{"compound": "cubic AlSb (110) with a hexagonal Re (10-10) overlayer", "method": "r²SCAN+rVV10", "remark": "this method failed a lab check: work of separation", "work of separation [J/m²]": 2.31}
{"compound": "Pm-3m SrTiO3(100) on Pnma SrHfO3(010)", "method": "r²SCAN+rVV10 with HSE06 band edges", "valence offset (film less substrate) [eV]": 0.47, "conduction offset (film less substrate) [eV]": -1.93}
{"compound": "PtTe2 on Mo0.75W0.25S2", "method": "HSE06 with r²SCAN's spin-orbit shift", "theoretical lower sheet's gap [eV]": 2.064, "theoretical upper sheet's gap [eV]": 0.646}
{"compound": "Cmc21 WP2(021) on P42/m La2Pd2O5(111)", "method": "r²SCAN+rVV10", "shortest distance across [Å]": 1.56, "interface dipole [eV]": 0.51}
{"compound": "fcc Rh (100) with an orthorhombic TiSi (001) overlayer", "method": "r²SCAN+rVV10", "work of separation [J/m²]": 4.65, "shortest distance across [Å]": 2.26, "contact potential [eV]": -1.20}
{"compound": "monoclinic GdNbO4 (110) with a wurtz-stannite Cu2CdSiS4 (010) overlayer", "method": "r²SCAN+rVV10", "work of separation [J/m²]": 0.67, "shortest distance across [Å]": 1.99, "interface dipole [eV]": 1.60}
{"compound": "Fm-3m Co(100) on Fm-3m NdSb(100)", "method": "r²SCAN+rVV10", "work of separation [J/m²]": 1.94, "shortest distance across [Å]": 2.54, "contact potential [eV]": 0.44}
{"compound": "interface between NiB and SiGe (110)", "method": "r²SCAN with HSE06 band edges", "remark": "this method failed its lab check", "electron barrier [eV]": 0.77, "hole barrier [eV]": 0.27}
{"compound": "cubic PbS (100) with a body-centered tetragonal In (001) overlayer", "method": "r²SCAN+rVV10", "remark": "this method failed a lab check: work of separation", "work of separation [J/m²]": 0.55}
{"compound": "cubic Rb2PtCl6 (111) with a hexagonal V2AlC (0001) overlayer", "method": "r²SCAN+rVV10", "remark": "this method failed a lab check: work of separation", "work of separation [J/m²]": 1.85}
{"compound": "tetragonal Mo5Si3 (110) with a cubic NiAl (110) overlayer", "method": "r²SCAN+rVV10", "work of separation [J/m²]": 3.58, "shortest distance across [Å]": 2.33, "contact potential [eV]": 0.32}
{"compound": "a-Al2Zn2O5–4H-SiC interface", "method": "r²SCAN", "remark": "a learned potential made the glass", "insulator density [g/cm³]": 3.774, "insulator's optical permittivity": 2.977}